{"formula": "amorphous InGaZnO4 of low density (5.53 g/cm³)", "case": "O atom (bonded to 1 In, 1 Ga and 1 Zn; 2.71 Å from the defect) at an O vacancy holding one H (charge +1; as H on metal; the missing O was bonded to 1 Ga and 2 Zn; nearest metals Zn at 2.1 Å, Ga at 2.2 Å, Zn at 2.5 Å, Zn at 3.3 Å and Ga at 3.8 Å)", "xc": "r²SCAN", "remark": "such values missed their lab check; a learned potential made the glass; includes a lasting rearrangement of the glass", "¹⁷O quadrupole coupling C_Q (eQV_zz/h) [MHz]": 5.52, "electric-field-gradient (EFG) asymmetry η": 0.51}